Simulation summary

GGA-PBEsol gives A15 Mo3Os [Pm-3n] a shear modulus of 131 GPa and a Young's modulus of 345 GPa.

r2SCAN+rVV10 predicts that Cr2Rh2N [R-3m] has a shear modulus of 139 GPa and a Young's modulus of 345 GPa.

GGA-PBEsol predicts that Co2 La2 Mg1 [Cmmm] has a shear modulus of 18 GPa and a Young's modulus of 47 GPa.

r²SCAN gives Ir1 La3 Pt1 [R3] a shear modulus of 10 GPa and a Young's modulus of 28 GPa.

r2SCAN+rVV10 gives luzonite Cu3AsS4 a shear modulus of 35 GPa and a Young's modulus of 93 GPa. When Cu3AsS4 (phase not stated) is measured, the shear modulus is 47.5 GPa (298 K, ultrasound) and the Young's modulus is 132 GPa (298 K).

r²SCAN gives O9 Pr1 Ta3 [P2_1/m] a shear modulus of 92 GPa and a Young's modulus of 229 GPa.

r2SCAN+rVV10 predicts that Be1 Cd3 Te4 [P-43m] has a shear modulus of 18 GPa and a Young's modulus of 47 GPa.

r²SCAN gives Li1 Mn2 N3 [Cmc2_1] a shear modulus of 40 GPa and a Young's modulus of 107 GPa.

r2SCAN+rVV10 predicts that CaAlO(BO3) [Ccc2] has a shear modulus of 29 GPa and a Young's modulus of 79 GPa.

r²SCAN gives V12CuGe3 [Pmmm] a shear modulus of 82 GPa and a Young's modulus of 209 GPa.

r²SCAN gives Dy2 Sb1 Se1 [Pmmn] a shear modulus of 44 GPa and a Young's modulus of 111 GPa.

r²SCAN predicts that N3 V32 [P2/m] has a shear modulus of 57 GPa and a Young's modulus of 157 GPa.

r²SCAN gives Cu1 Gd1 Si2 [Cmcm] a shear modulus of 72 GPa and a Young's modulus of 177 GPa.

r²SCAN predicts that Rh4AlGe3 [R3] has a shear modulus of 66 GPa and a Young's modulus of 176 GPa.

r²SCAN predicts that Ni6 Ti1 W1 [P4/mmm] has a shear modulus of 105 GPa and a Young's modulus of 276 GPa.

r²SCAN predicts that Ba3 F2 O5 Sc2 [I4/mmm] has a shear modulus of 46 GPa and a Young's modulus of 120 GPa.

r²SCAN predicts that As1 Cu1 In2 S2 [I-4m2] has a shear modulus of 27 GPa and a Young's modulus of 70 GPa.

r2SCAN+rVV10 gives antiperovskite La3PbC a shear modulus of 44 GPa and a Young's modulus of 108 GPa.

r²SCAN predicts that O10 Sr4 Ti3 [I4/mmm] has a shear modulus of 99 GPa and a Young's modulus of 247 GPa.

r²SCAN gives In2TeO6 [P321] a shear modulus of 68 GPa and a Young's modulus of 180 GPa.

r²SCAN predicts that Sc2OsPb [Fm-3m] has a shear modulus of 31 GPa and a Young's modulus of 85 GPa.

r²SCAN gives C2 F5 La1 N4 Sr3 [Cm] a shear modulus of 31 GPa and a Young's modulus of 83 GPa.

r2SCAN+U gives Bi1 Fe1 O24 P6 Ti2 Zn2 [R3] a shear modulus of 50 GPa and a Young's modulus of 131 GPa.

r²SCAN predicts that Zr4NbC5 [C2/m] has a shear modulus of 187 GPa and a Young's modulus of 448 GPa.